First-principles data

At the r2SCAN+rVV10 level, EuO₃S [P2₁/m] shows a formation enthalpy of -2.35 eV atom⁻¹.
According to r2SCAN+rVV10, CrF₆Nb [R3̄] has a magnetic moment per atom of 0.62 μ_B/atom.
According to r2SCAN meta-GGA, C₂K₂O₅ [C2] has a computed electronic band gap of 5.55 eV.
According to HSE06 hybrid DFT, KVOF3 [Cmc21] has a computed electronic band gap of 4.26 eV.
According to r2SCAN meta-GGA, AsRhS [P2₁3] has a mass density of 7.12 g cm⁻³, a signed distance to the hull of all other phases (positive above) of 7 meV atom⁻¹ and a cohesive energy of 4.49 eV atom⁻¹. Experiment gives AsRhS (pyrite type, Pa-3) a density of 7.22 g/cm³ (298 K, X-ray density).
At the r2SCAN meta-GGA level, HNaS [P3₁12] shows a bulk modulus B of 19 GPa.
At the r2SCAN+U fit to orders level, BaMnO₂ [P2₁/c] (transition: Néel) shows a mean-field Néel temperature T_N from energy mapping of 640 K, a Curie–Weiss temperature Θ_CW from exchange parameters fitted to magnetic orderings of -689 K, a magnon bandwidth W from a fit to the energies of magnetic configurations of 65 meV and a magnon speed from a fit to the energies of magnetic configurations of 21.0 km/s.
At the r2SCAN+D3 level, AuCl₆CuRb₂ [I4/mmm] shows a formation enthalpy of -1.34 eV atom⁻¹.